DFT results

r²SCAN+rVV10 run on triclinic NaSn(C2O4)F·H2O [P-1, No. 2] finished: m* of holes at 15° from the a-axis = 1.2 mₑ, hole mass m_h at 23 degrees from [110] = 3.2 mₑ, valence-band hole effective mass at an angle of 8° to the reciprocal axis c* = 9.3 mₑ
r2SCAN run on La5Fe2Ag [I4/mcm] finished: principal EFG component V_zz at the Fe site = -4.54 ×10²¹ V/m², (V_xx − V_yy)/V_zz at the Fe site = 0.79, principal EFG component V_zz at the Ag site = -3.71 ×10²¹ V/m², (V_xx − V_yy)/V_zz at the Ag site = 0.73
r2SCAN run on orthorhombic Ni5SrSb2 [Immm, No. 71] finished: CIELAB lightness L* = 76, colour parameter a* = 4, color parameter b* = 10, CIELAB chroma C* = 11
r²SCAN shifted to the HSE06 gap run on Cs2Ca2P6O18·2H2O [P21/c] finished: principal index of refraction at λ = 589 nm with vibration direction 38° from c = 1.53, refractive index n at 12° from [100] (λ = 589 nm) = 1.55, refractive index at 589 nm for light polarized along b = 1.56